Calculated properties

KTh2S4 (P21/m, monoclinic) / r2SCAN (remark: the magnetic order is undecided) / total magnetic moment per atom: 0.14 Bohr magnetons per atom
Li4Cd3Ga (P-4m2, tetragonal) / r2SCAN+rVV10 / elongation of the equilibrium morphology: 1.03 / flatness of the crystal's equilibrium form: 1 / average surface energy γ_avg of the Wulff particle: 0.85 J m⁻² / formation energy ΔEf for a 5 nm crystallite: -0.157 eV atom⁻¹ / sphericity Ψ of the equilibrium particle shape: 0.93
Zr6GeN2Te (Pmmn, orthorhombic) / PBEsol / E_form: -1.27 eV atom⁻¹
ZrTi2N3 (Immm) / r2SCAN / E_form: -1.89 eV atom⁻¹
Ni4SnGe (P21/m, monoclinic), (210)-oriented surface, without spin polarization / r2SCAN / surface energy per unit area: 1.31 J m⁻²
CdAlSiP3 (P21, monoclinic), (100)-oriented surface / r2SCAN+rVV10 / surface energy per unit area: 0.87 J m⁻²
Sc3SiTe2 (C2/m, monoclinic), (131)-oriented surface / RPBE / ΔE_ads of undissociated N2 at the RPBE level: -0.22 eV
VW2Ga2B4 (Immm, orthorhombic) / r2SCAN (remark: the magnetic order is undecided) / total magnetic moment per atom: 0.00 Bohr magnetons per atom